When a surface Zn atom (bonded to 3 F and O, and to O of the adsorbate; 1.3 Å below the adsorbate-free surface's top heavy atom) beside intact adsorbed acetic acid on fluorinated wurtzite ZnO(101̄0) (F coverage 11.9 nm⁻²) (coverage 0.75 per nm²) is calculated with r2SCAN+rVV10 (remark: the surface is metastable, as it has a lower form), the distance from Zn to its nearest bonded F neighbour is 1.96 Å, the maximum bond distance r_max(Zn–F) is 2.16 Å, the bonded Zn–O distance is 2.06 Å and the distance from surface Zn to the bonded O atom of the adsorbate is 2.12 Å.